{"compound": "amorphous SiBCN with 8 at.% H (Si28B24N54C8H10 model)", "system": "reaction Si-N + CH3OH → Si-OCH3 + H-N of one molecule with one Si-N bond, local geometry of one site picked for low-energy transition and final states: 1.84 Å bond from the attacked Si (4 N ligands) to the leaving N (bound to 3 Si, angles to the bond 108° and 129°)", "method": "PBE0-D3(BJ) on r2SCAN+rVV10 geometries", "remark": "not checked against measurements; the glass is a bond-switching model; this glass's gap and easiest reactions may be those of defects", "pre-reaction complex (PRC) formation energy from the free gas molecule and the empty glass host [eV]": -1.05}
{"compound": "amorphous-phase GeSe2", "system": "reaction Se-Se + HCl → Se-Cl + H-Se of one molecule with one Se-Se bond, d(Se–Se) = 2.35 Å for a single typical bond, attacked Se: 1 Se, 1 Ge, leaving Se: 1 Se, 1 Ge, 99° to the bond", "method": "r2SCAN on r2SCAN+rVV10 geometries", "remark": "not checked against measurements; a learned potential made the glass", "pre-reaction complex (PRC) formation energy from the free gas molecule and the empty glass host [eV]": -0.22}
{"compound": "organosilicate glass (SiCOH) with CH3/Si = 1/3 (Si30C10O55H30 model)", "system": "reaction Si-CH3 + CH3OH → Si-OCH3 + CH4 of one molecule with one Si-CH3 bond, attack on Si bonded to 3 O and 1 C, cleaving one typical 1.84 Å bond to C that carries 3 H and 1 Si, at 109°, 111° and 112° to that bond", "method": "r2SCAN+rVV10", "remark": "not checked against measurements; the glass is a bond-switching model", "pre-reaction complex (PRC) formation energy from the free gas molecule and the empty glass host [eV]": -0.41}
{"compound": "amorphous SiOCN with 11 at.% H (Si40O40N18C10H14 model)", "system": "reaction Si-C + HBr → Si-Br + H-C of one molecule with one Si-C bond, local environment of one typical 1.86 Å bond: 2 O, 1 N and 1 C around the attacked Si, 2 H and 2 Si around the departing C, with angles of 109°, 110° and 112° to the bond at the latter", "method": "r2SCAN on r2SCAN+rVV10 geometries", "remark": "not checked against measurements; the glass is a bond-switching model", "pre-reaction complex (PRC) formation energy from the free gas molecule and the empty glass host [eV]": -0.28}
{"compound": "amorphous WO3", "system": "reaction W-O + HCl → W-Cl + H-O of one molecule with one W-O bond, at one 1.69 Å bond picked as typical, with the attacked W bonded to 5 O, and the leaving O to 1 W", "method": "r2SCAN+rVV10", "remark": "not checked against measurements; a learned potential made the glass; its cells are open ones, with large voids; the search is unsure in glasses with a metal", "pre-reaction complex (PRC) formation energy from the free gas molecule and the empty glass host [eV]": 0.03}
{"compound": "amorphous SiO_x network with stoichiometry x = 1.5 (represented by Si44O66)", "system": "reaction Si-Si + HCl → Si-Cl + H-Si of one molecule with one Si-Si bond, scission of a representative 2.37 Å Si–Si bond, attacked end attached to 3 O and 1 Si, leaving end to 2 O and 2 Si at 99°, 109° and 117° relative to the scissile bond", "method": "PBE0-D3(BJ) on r2SCAN+rVV10 geometries", "remark": "not checked against measurements; the glass is a bond-switching model", "pre-reaction complex (PRC) formation energy from the free gas molecule and the empty glass host [eV]": 0.86}
{"compound": "amorphous-phase HfAl2O5", "system": "reaction Al-O + H2 → Al-H + H-O of one molecule with one Al-O bond, at one 1.73 Å bond selected for low product energy, attacked Al coordinated by 4 O, leaving O by 3 Al, Al–O–Al angles of 116° and 125° to the breaking bond", "method": "r2SCAN+rVV10", "remark": "not checked against measurements; a learned potential made the glass; the search is unsure in glasses with a metal", "pre-reaction complex (PRC) formation energy from the free gas molecule and the empty glass host [eV]": 0.47}
{"compound": "amorphous-phase LaAlO3", "system": "reaction Al-O + H2O → Al-OH + H-O of one molecule with one Al-O bond, at a representative 1.78 Å Al–O bond, with the attacked Al coordinated by 4 O, and the leaving O by 2 Al and 1 La at 114° and 122° to that bond", "method": "PBE0-D3(BJ) on r2SCAN+rVV10 geometries", "remark": "not checked against measurements; a learned potential made the glass; other bonds change too; the search is unsure in glasses with a metal", "pre-reaction complex (PRC) formation energy from the free gas molecule and the empty glass host [eV]": -0.41}
{"compound": "amorphous-phase InGaZnO4", "system": "reaction Ga-O + H2O → Ga-OH + H-O of one molecule with one Ga-O bond, typical Ga–O bond 1.87 Å, attacked Ga with 5 O, leaving O bonded to 1 Ga, 2 Zn and 1 In, angles to the bond 103°, 106° and 131°", "method": "PBE0-D3(BJ) on r2SCAN+rVV10 geometries", "remark": "not checked against measurements; a learned potential made the glass; other bonds change too; the search is unsure in glasses with a metal", "pre-reaction complex (PRC) formation energy from the free gas molecule and the empty glass host [eV]": -0.20}
{"compound": "phosphosilicate glass with one P to eight Si (modelled as Si32P4O74)", "system": "reaction P-O + HBr → P-Br + H-O of one molecule with one P-O bond, at one 1.56 Å bond picked as typical, with the attacked P bonded to 4 O, and the leaving O to 1 P and 1 Si at an angle of 127° to the bond", "method": "PBE0-D3(BJ) on r2SCAN+rVV10 geometries", "remark": "not checked against measurements; the glass is a bond-switching model", "pre-reaction complex (PRC) formation energy from the free gas molecule and the empty glass host [eV]": -0.23}
{"compound": "amorphous-phase GeSe", "system": "reaction Ge-Ge + H2O → Ge-OH + H-Ge of one molecule with one Ge-Ge bond, scission of a representative 2.47 Å Ge–Ge bond, attacked end attached to 2 Se and 2 Ge, leaving end to 2 Se and 2 Ge at 91°, 102° and 151° relative to the scissile bond", "method": "rev-vdW-DF2 on r2SCAN+rVV10 geometries", "remark": "not checked against measurements; a learned potential made the glass", "pre-reaction complex (PRC) formation energy from the free gas molecule and the empty glass host [eV]": -0.52}
{"compound": "hydrogenated amorphous carbon (a-C:H) with 36% H (modelled as C96H54)", "system": "reaction C=C + HCl → C(Cl)-CH of one molecule with one C=C bond, at one 1.34 Å bond picked for a low transition state, with the attacked C bonded to 3 C, and the double bond's other C to 1 H and 2 C at angles of 110° and 126° to the bond", "method": "r2SCAN+rVV10", "remark": "not checked against measurements; the glass is a bond-switching model", "pre-reaction complex (PRC) formation energy from the free gas molecule and the empty glass host [eV]": -0.33}